First-principles data

## interstitial H near the interface of HfO2 on Ge(001), 5.3 Å into the Ge from interface 2, the lower (001) face of Ge against HfO2, bonded to 2 Ge at charge +1, bonded to 1 Ge at charge -1
TASK results
remark: one site in one model; one charge is only metastable; its depth differs with its charge; the same calculation in HSE06 missed its lab check
(+1/0) charge transition level above the Ge VBM: 0.79 eV

## the transition state of the gas-phase protolysis SiH2Cl2 + CH3SH → SiHCl2SCH3 + H2, singlet path
ωB97X-D3(BJ) results
r(Si–H) for the bond being broken: 1.67 angstrom
Mayer bond order of the breaking Si–H bond: 0.60
r(H–S) for the bond being broken: 1.51 angstrom
Mayer bond order of the breaking H–S bond: 0.58
distance between the Si and S atoms of the bond being made: 2.29 angstrom
BO_Mayer(Si–S) of the forming bond: 0.81